Compound	Space group	Case	Method	Remark	Result
Ag2AuSn2	P3m1	at 3 GPa	WC	doubtful: the cells may differ in a second way, such as a distortion that only some of them made, so their differences needn't come from the stated change	density of states N(E) averaged over approximately EF ± 0.2 eV 0.367 states/eV per atom
cubic Cd2AgSc	Fm-3m	-	HSEsol	-	density of states N(E) averaged over approximately EF ± 0.2 eV 0.368 states/eV per atom; average electron speed at the Fermi level 6.900 10⁵ m/s
tetragonal AuPtY2	P4/mmm	-	hybrid DFT (HSE06)	doubtful	density of states N(E) averaged over approximately EF ± 0.2 eV 0.471 states/eV per atom; average electron speed at the Fermi level 7.913 10⁵ m/s
monoclinic PbSn4GeSi2	Cm	-	rev-vdW-DF2	-	density of states N(E) averaged over approximately EF ± 0.2 eV 0.131 states/eV per atom
orthorhombic Cu5Mn	Cmmm	-	DFT (PBEsol)	-	density of states N(E) averaged over approximately EF ± 0.2 eV 0.441 states/eV per atom; spin polarization near EF -36.09 %; shear modulus (VRH average) 60.16 GPa; E_Hill 159.9 GPa; maximum local spin moment 3.542 μB; νH 0.329
TaIr3Al2	P4/mmm	-	DFT (PBEsol)	-	density of states N(E) averaged over approximately EF ± 0.2 eV 0.260 states/eV per atom; shear modulus (VRH average) 144.3 GPa; E_Hill 366.9 GPa; single-crystal elastic constant C11 475.6 GPa; single-crystal elastic constant C12 144.6 GPa; single-crystal elastic constant C13 187.3 GPa
tetragonal InScLu	P4/nmm	at the lattice parameters of LaScIn	DFT (PBEsol)	-	density of states N(E) averaged over approximately EF ± 0.2 eV 1.516 states/eV per atom; ħω_p (directional average) 2.371 eV; free-carrier plasma energy in the ab plane 2.455 eV; Drude plasma energy ħω_p along the c axis 2.193 eV; ρ × λ (directional average) 16.77 10⁻¹⁶ Ω m²; ρλ perpendicular to the c-axis 17.04 10⁻¹⁶ Ω m²
tetragonal AlCu2Ni	P4/mmm	-	DFT (r2SCAN)	-	density of states N(E) averaged over approximately EF ± 0.2 eV 0.444 states/eV per atom; average electron speed at the Fermi level 5.724 10⁵ m/s; shear modulus (VRH average) 64.84 GPa; E_Hill 172.3 GPa; single-crystal elastic constant C11 205.1 GPa; single-crystal elastic constant C12 163.3 GPa
orthorhombic SnCuBa	Imm2	-	DFT (r2SCAN)	-	density of states N(E) averaged over approximately EF ± 0.2 eV 0.288 states/eV per atom; ħω_p (directional average) 2.047 eV; ρ × λ (directional average) 54.05 10⁻¹⁶ Ω m²
tetragonal W3Ge	P4/mmm	at the lattice parameters of V3Ge	r2SCAN+SOC	-	density of states N(E) averaged over approximately EF ± 0.2 eV 0.575 states/eV per atom; average electron speed at the Fermi level 5.506 10⁵ m/s
Heusler Fe2MnSi	-	-	DFT (r2SCAN)	-	density of states N(E) averaged over approximately EF ± 0.2 eV 0.915 states/eV per atom; average electron speed at the Fermi level 1.543 10⁵ m/s; spin polarization near EF 99.41 %; maximum local spin moment 2.881 μB
rhombohedral Nb3C2	R3m	-	HISS	-	density of states N(E) averaged over approximately EF ± 0.2 eV 0.338 states/eV per atom
L1₂-ordered AgPt3	-	-	optB86b-vdW	doubtful	density of states N(E) averaged over approximately EF ± 0.2 eV 0.947 states/eV per atom
orthorhombic IrNiRu2Sr2As4	C222	-1.2% isotropic strain within the (010) plane	DFT (r2SCAN)	-	density of states N(E) averaged over approximately EF ± 0.2 eV 0.511 states/eV per atom; strain-induced change in total energy 2.812 meV/atom; mean in-plane stress (negative in compression) -1.934 GPa
rhombohedral HfSc2N2	R-3m	-	BEEF-vdW	-	density of states N(E) averaged over approximately EF ± 0.2 eV 0.556 states/eV per atom
cubic SnCuAgTi	F-43m	-	DFT (PBEsol)	-	density of states N(E) averaged over approximately EF ± 0.2 eV 1.002 states/eV per atom; average electron speed at the Fermi level 2.275 10⁵ m/s; single-crystal elastic constant C11 122.5 GPa; single-crystal elastic constant C12 124.5 GPa; single-crystal elastic constant C44 49.85 GPa